Within r2SCAN+rVV10, an unsupported 6-cation-layer (100) slab cleaved from ferroelectric o-HfO2 (Pca21) (polar axis ∥ c, biaxial strain ε = +3%, uncapped) (remark: not checked against measurements; it may have no barrier to the lower form; only metastable) is found to have an out-of-plane distance between metal-ion layers 1 and 2, numbered from each free surface and averaged over the two of 2.724 Å, an out-of-plane distance between metal-ion layers 2 and 3, numbered from each free surface and averaged over the two of 2.578 Å and an out-of-plane distance between metal-ion layers 3 and 4, numbered from each free surface and averaged over the two of 2.598 Å.
a vacuum-separated ZrO2 (101) slab containing 5 cation planes and constructed from the tetragonal structure (space group P42/nmc) (H2O adsorbed on both surfaces at 5 per 45 Å² each, indexed to lattice parameters 3.6, 3.6 and 5.2 Å) was studied in r2SCAN+rVV10 (remark: not checked against measurements; some molecules are loosely bound and turn easily; sensitive to the arrangement of H), where its cation interlayer distance d_1,2, counted from the higher-vacuum-level face equals 2.985 Å, its cation interlayer distance d_2,3, counted from the higher-vacuum-level face equals 2.970 Å, its cation interlayer distance d_3,4, counted from the higher-vacuum-level face equals 2.970 Å and its cation interlayer distance d_4,5, counted from the higher-vacuum-level face equals 2.986 Å.
Within r2SCAN+rVV10, an unsupported 5-cation-layer (111) slab cleaved from ferroelectric o-Hf0.5Zr0.5O2 (Pca21) (P ∥ c, alternating Hf/Zr planes, 3 NH3(ads)/45 Å² on each face) (remark: not checked against measurements) is found to have a cation interlayer distance d_1,2, counted from the positive polar face of 2.876 Å, a cation interlayer distance d_2,3, counted from the positive polar face of 2.977 Å, a cation interlayer distance d_3,4, counted from the positive polar face of 2.964 Å and a cation interlayer distance d_4,5, counted from the positive polar face of 2.945 Å.